{"compound": "AuSbSe", "space_group": "Pc", "method": "r²SCAN+rVV10", "heat of formation [eV/atom]": -0.12}
{"compound": "KCoBr2F", "space_group": "P21/m", "method": "r²SCAN+U+rVV10 shifted to the HSE06 gap", "n∞": 1.78, "optical permittivity ε_opt": 3.18, "refractive index n (λ = 589 nm)": 1.82, "birefringence in the long-wavelength limit": 0.085, "optical birefringence at 589 nm": 0.097, "Abbe no.": 31}
{"compound": "Sr2Au15Sn2", "space_group": "R-3m", "method": "r2SCAN meta-GGA", "electronic density of states at the Fermi level N(EF) [per eV per atom]": 0.29}
{"compound": "ZrMn3Pt12", "space_group": "P4/mmm", "method": "r2SCAN meta-GGA", "mean Bader atomic volume of zirconium [Å³]": 11.2, "mean Bader atomic volume of manganese [Å³]": 9.7, "mean Bader atomic volume of platinum [Å³]": 17.0}
{"compound": "Ba2TbRuO6", "space_group": "Fm-3m", "method": "r²SCAN shifted to the HSE06 gap", "α at 589 nm (direct transitions only) [per μm]": 0.00, "theoretical maximum power conversion efficiency of a 0.5 μm thick solar cell from direct absorption [%]": 5.5}
{"compound": "Rb3PaS8", "space_group": "I-42m", "method": "r²SCAN+rVV10", "E above hull [meV atom⁻¹]": 0.0, "crystal binding energy relative to isolated atoms [eV/atom]": 4.03, "ρ [g/cc]": 3.54, "E_form (SOC) [eV/atom]": -1.199}
{"compound": "Y6Co2Pt", "space_group": "Immm", "method": "r2SCAN meta-GGA", "magnitude of the Co spin magnetic moment with spin-orbit coupling [μ_B]": 1.11, "net spin magnetic moment including spin–orbit interaction [μB per formula unit]": 0.08}
{"compound": "Y3ZrS6", "space_group": "R-3", "method": "r2SCAN meta-GGA", "elastic stiffness C11 [GPa]": 107, "elastic stiffness C12 [GPa]": 51.6, "elastic stiffness C13 [GPa]": 58.2, "elastic stiffness C33 [GPa]": 88.8, "elastic stiffness C44 [GPa]": 24.9, "elastic stiffness C14 [GPa]": -2.4}
{"compound": "CuBeP", "space_group": "P4/nmm", "method": "r2SCAN meta-GGA", "mean atomic volume [Å³ per atom]": 12.5}
{"compound": "LaAg2Al2", "space_group": "P4/nmm", "method": "r2SCAN meta-GGA", "heat of formation [eV/atom]": -0.38}
{"compound": "HfZrTiNi3PdAs4", "space_group": "Pm", "method": "r2SCAN meta-GGA", "elastic stiffness C11 [GPa]": 215, "elastic stiffness C12 [GPa]": 102, "elastic stiffness C13 [GPa]": 92.8, "elastic stiffness C22 [GPa]": 226, "elastic stiffness C23 [GPa]": 106, "elastic stiffness C33 [GPa]": 260}
{"compound": "Eu2FeSbO6", "space_group": "C2/m", "method": "HSE06 hybrid DFT", "magnitude of the largest Eu magnetic moment within atomic spheres [μ_B]": 6.41, "magnitude of the largest Fe magnetic moment within atomic spheres [μ_B]": 3.57}